{"formula": "aluminium nitride (AlN)", "case": "vanadium at the Al position, charge q = 0, 2S = 2, n_def = 1×10²⁰ cm⁻³, direction-averaged", "xc": "PBEsol (partly with r²SCAN force constants) + T-matrix and Boltzmann transport", "remark": "the same calculation in r2SCAN missed its lab check; leaves out scattering by the defect's spin or reorientation", "300 K lattice thermal conductivity with phonon MFPs boundary-limited to 20 nm [W/(m·K)]": 29.8, "300 K lattice thermal conductivity with phonon MFPs boundary-limited to 100 nm [W/(m·K)]": 64.1, "300 K lattice thermal conductivity with phonon MFPs boundary-limited to 1000 nm [W/(m·K)]": 109}
{"formula": "Hf(NMe2)4 adsorbed on a free monolayer of MoS2, with one top S in 16 missing", "case": "intact molecule, surface coverage 0.72 nm^-2", "xc": "r²SCAN+rVV10", "remark": "the gap nearly closes, so it's sensitive to the cell and method", "surface deformation energy [eV]": 0.00, "E_def(adsorbate) [eV]": 0.17, "E_int between the deformed adsorbate and surface [eV]": -1.00, "Ec^nl contribution to E_ads [eV]": -0.73}
{"formula": "a-Al₂O₃ surface, no adsorbates", "case": "reaction AlCl3* + NH3(g) → AlCl3(NH3)* at a top Al atom (originally bonded to 3 O), 1.11 nm² supercell", "xc": "ωB97M-V//r²SCAN+rVV10", "remark": "not checked against measurements; a state may be metastable; one patch of a glass that a learned potential made", "energy change on ligand uptake [eV]": -1.24}
{"formula": "hydroxylated bixbyite In₂O₃(111) slab carrying 3.4 bridge-bonded OH per nm²", "case": "gain peak (mostly the umbrella of CH3 bonded to Si; the lower in wavenumber of 2 such) in the infrared difference spectrum (after less before, reacting groups only, field normal to the surface, 20 cm-1 line width) of the step O-H* + SiMe3(NMe2) → O-SiMe3* + HNMe2, 1.8 nm² surface cell", "xc": "r²SCAN+rVV10", "remark": "such values missed their lab check in r2SCAN+rVV10; noisy force constants; the product may have lower forms", "harmonic normal-mode frequency [cm⁻¹]": 1248}
{"formula": "dissociation of adsorbed CH₂OH into adsorbed HCHO and H on the Al/Ir-terminated IrAl(110) surface", "xc": "harmonic transition-state theory on RPBE//rev-vdW-DF2", "log10 of the forward rate constant in s⁻¹ at 200 °C": 8.7, "log10 of the forward rate constant in s⁻¹ at 300 °C": 9.4, "log10 of the forward rate constant in s⁻¹ at 400 °C": 9.9, "log10 of the reverse rate coefficient in s⁻¹ per surface site at 300 °C, for unit coverages of the reacting species": 6.6}
{"formula": "gallium(III) phosphide (GaP)", "case": "interstitial F atom, -1 charge state, excluding phonon scattering by free carriers", "xc": "PBEsol (partly with r²SCAN force constants) + T-matrix and Boltzmann transport", "remark": "the same calculation in r2SCAN missed its lab check on dopants that give free carriers; the defect's scattering is probably a little low", "defect concentration nd that lowers κL by 10% at 300 K [cm⁻³]": 4.8e+18, "defect concentration nd that lowers κL by 50% at 300 K [cm⁻³]": 9.3e+19}
{"formula": "surface reaction Ru(acac)2(ads) → Ru(acac)(ads) + acac(ads) on Ru(10-11)", "case": "acac: acetylacetonate", "xc": "harmonic transition-state theory on optB88-vdW//rev-vdW-DF2", "remark": "the same calculation in rev-vdW-DF2 missed its lab check on barriers; no saddle, and the path may rise further", "log10 of the forward rate constant in s⁻¹ at 200 °C": 3.9, "log10 of the forward rate constant in s⁻¹ at 300 °C": 5.7, "log10 of the forward rate constant in s⁻¹ at 400 °C": 6.9}
{"formula": "gas-phase reaction GeMe(NH2)3 → Ge(NH2)3 + Me", "xc": "a collision-limit estimate on ωB97M-V//PBE0-D3(BJ)", "remark": "not checked against measurements", "log10(k∞,max/s⁻¹) at 200 °C": -17.6, "log10(k∞,max/s⁻¹) at 300 °C": -11.3, "log10(k∞,max/s⁻¹) at 400 °C": -7.0}
{"formula": "gas-phase reaction GaMe2(NiPr2) → GaMe2(NHiPr) + propene", "xc": "transition-state theory on ωB97M-V//PBE0-D3(BJ)", "remark": "not checked against measurements", "log10 of the high-pressure-limit unimolecular rate constant k∞ in s⁻¹ at 200 °C": -17.1, "log10 of the high-pressure-limit unimolecular rate constant k∞ in s⁻¹ at 300 °C": -11.8, "log10 of the high-pressure-limit unimolecular rate constant k∞ in s⁻¹ at 400 °C": -8.0}
{"formula": "the gas-phase reaction Hf(MeCp)(NMe2)3 → Hf(MeCp)H(NMe2)2 + MeN=CH2", "xc": "transition-state theory on ωB97M(2)//PBE0-D3(BJ)", "remark": "not checked against measurements", "log10 of the high-pressure-limit unimolecular rate constant k∞ in s⁻¹ at 200 °C": -9.1, "log10 of the high-pressure-limit unimolecular rate constant k∞ in s⁻¹ at 300 °C": -5.3, "log10 of the high-pressure-limit unimolecular rate constant k∞ in s⁻¹ at 400 °C": -2.6}
{"formula": "gas-phase dissociative electron attachment e⁻ + AlMe2(OH) → AlMe(OH)⁻ + CH3", "xc": "CCSD(T)//ωB97X-D3(BJ)", "remark": "not checked against measurements", "minimum energy thermochemically required for the reaction at 0 K [eV]": 2.40}
{"formula": "amorphous InGaZnO₄ quenched at 3 K/ps", "case": "24 In atoms, sample 3, generated by quenching, no defect introduced", "xc": "HSE06 on r²SCAN geometries", "remark": "such values missed their lab check, which had only other elements; a learned potential made the glass", "mean absolute C_Q(¹¹⁵In) (all sites) [MHz]": 214, "mean absolute value of C_Q (e²qQ/h) for ¹¹⁵In in the 9 InO5 polyhedra [MHz]": 216, "mean absolute value of C_Q (e²qQ/h) for ¹¹⁵In in the 14 InO6 polyhedra [MHz]": 205}
{"formula": "slab model of the orthorhombic Pca21 ZrO₂ (001) surface (free-standing, 6 cation layers)", "case": "polar c direction, each 53 Å² 1×2 cell carrying 2 OH⁻ on its positive polar surface and as many H⁺ on its negative one, with 1 Ge in place of Zr in the outermost cation plane on the positive side", "xc": "r²SCAN+rVV10", "remark": "not checked against measurements; sensitive to the arrangement of H", "change in vacuum-level offset upon doping (positive-polarization face minus negative-polarization face) [eV]": -0.09}
{"formula": "gas-phase reaction Co(MeCp)2 + H2 → Co(MeCp)H + MeCpH", "xc": "ωB97M-V//PBE0-D3(BJ)", "remark": "not checked against measurements; a ground state's spin is unsure; the products need a change of spin; oxidative addition wasn't searched", "ΔH‡ (298 K), one step, relative to separated reactants [kJ mol⁻¹]": 152.7, "one-step Gibbs free energy barrier at 298 K and 1 bar relative to the separated reactants [kJ mol⁻¹]": 184, "one-step Gibbs free energy barrier at 500 K and 1 bar relative to the separated reactants [kJ mol⁻¹]": 208, "one-step Gibbs free energy barrier at 700 K and 1 bar relative to the separated reactants [kJ mol⁻¹]": 233}
{"formula": "near-interfacial V_O defect with one H atom added, a-Al₂O₃ on a-InGaZn₄O₇", "case": "2.2 Å from interface 1 on the amorphous InGaZn₄O₇ side", "xc": "r²SCAN", "remark": "one site in one model; the passivant doesn't stay bonded at the defect; its depth differs with its charge; this method missed its lab check", "O-H bond distance, charge state +3 [Å]": 0.969, "oxygen–hydrogen harmonic stretching wavenumber, charge state +3 [cm⁻¹]": 3673, "anharmonic ν(O-H), q = +3 [cm⁻¹]": 3470, "harmonic O–deuterium stretch wavenumber, q = +3 [cm⁻¹]": 2674, "ν_anh(O-D), charge +3 [cm⁻¹]": 2566}
{"formula": "one O-for-Si substitution 1.9 Å deep in TaSi₂(10-12) with Si termination", "case": "oxygen relaxes away from the ideal site", "xc": "RPBE on rescaled rev-vdW-DF2 geometries", "remark": "the same calculation in rev-vdW-DF2 missed its lab check on pure metals", "substitutional formation energy E_f (μ_O from gaseous H₂O minus H₂, μ_Si from bulk solid Si) [eV]": 1.76, "E_seg (vs. equivalent site 4.2 Å deep, negative when this site is preferred) [eV]": -1.28}
{"formula": "reaction Ru(chd)(CO)3(g) + 3 [AlH(CH3)2]2(g) → RuAl6(s) + chd(g) + 3 CO(g) + 6 CH3(g) + 6 CH4(g)", "case": "chd: 1,3-cyclohexadiene", "xc": "ωB97M(2) with measured sublimation enthalpies and rev-vdW-DF2's formation energy of the solid", "remark": "the same calculation in ωB97M-V missed its lab check", "enthalpy of reaction at 298 K [eV]": 9.11}
{"formula": "gaseous AlMe2", "case": "name: dimethylaluminium", "xc": "B2GP-PLYP-D3(BJ)//ωB97X-D3(BJ)", "IE_ad [eV]": 6.10}
{"formula": "amorphous Ga-Zn mixed oxide with a molar Ga-to-Zn ratio of 2:1", "case": "Ga atom (bonded to 4 O; 3.78 Å from the defect) at interstitial H (charge -1; as a hydroxyl; nearest metals Ga at 2.5 Å, Ga at 2.5 Å, Zn at 2.9 Å, Ga at 3.0 Å and Ga at 3.2 Å)", "xc": "LAK on r²SCAN geometries", "remark": "such values missed their lab check; a learned potential made the glass; metals trap two of the electrons, and in HSE06 such forms are almost never as stable as charge +1; includes a lasting rearrangement of the glass", "⁷¹Ga QCC (C_Q) [MHz]": 24.7}
{"formula": "gaseous LuH", "case": "name: lutetium monohydride", "xc": "ωB97M-V//ωB97X-D3(BJ)", "Lu 6s AO contribution to the ionized MO (vertical ionization) [%]": 66, "H 1s AO contribution to the ionized MO (vertical ionization) [%]": 14, "Lu 5d AO contribution to the ionized MO (vertical ionization) [%]": 10, "vacated-MO fraction outside the free atoms' occupied AO shells (vertical ionization) [%]": 10, "r.m.s. radius of the orbital that loses an electron on vertical ionisation [Å]": 2.0}
{"formula": "an isolated pair of neutral Mg and Sn atoms", "case": "lowest electronic state found", "xc": "scalar-relativistic r²SCAN", "highest occupied molecular orbital energy at a separation of 0.5 Å [eV]": -5.58, "highest occupied molecular orbital energy at a separation of 0.6 Å [eV]": -5.48, "highest occupied molecular orbital energy at a separation of 0.7 Å [eV]": -5.84, "highest occupied molecular orbital energy at a separation of 0.8 Å [eV]": -6.19, "highest occupied molecular orbital energy at a separation of 0.9 Å [eV]": -5.73, "highest occupied molecular orbital energy at a separation of 1 Å [eV]": -5.24}
{"formula": "a Si dangling bond (backed by three Si) near the interface of SiO2 on Si0.75Ge0.25(001) strained to Si", "case": "0.8 Å into the Si0.75Ge0.25 from interface 2, total charge 0, reaction: Si-F + H2O → Si-OH + HF", "xc": "RPBE + transition-state theory with a kT/h prefactor", "remark": "one path at one site in one model; may include a change elsewhere in the stack; not checked against measurements", "log10 of the zero-point-energy-corrected forward reaction frequency in Hz (s⁻¹) at 125 °C": 4.9, "log10 of the zero-point-energy-corrected forward reaction frequency in Hz (s⁻¹) at 400 °C": 8.4, "log10 k_−1 (k_−1 in s⁻¹, reverse step, ZPE-corrected) at 125 °C": 8.8, "log10 k_−1 (k_−1 in s⁻¹, reverse step, ZPE-corrected) at 400 °C": 10.7}
{"formula": "interstitial C atom beneath the C54-TiSi₂(111) surface with Si termination", "case": "axes a < b < c, 1.5 C atoms/nm², most stable site 2.15 to 4.3 Å deep", "xc": "rev-vdW-DF2", "remark": "the clean surface is partly reconstructed", "maximum atomic displacement d_max in the host [Å]": 0.33, "host-lattice distortion energy E_dist [eV]": 1.11}
{"formula": "Rh at an Nb site in a-NbN", "case": "arithmetic mean over sites", "xc": "r²SCAN", "remark": "not checked against measurements; a learned potential made the glass; sites were chosen for an easy hop of the host's atom", "binding energy to a neighboring Nb vacancy (positive = attractive) [eV]": -0.16}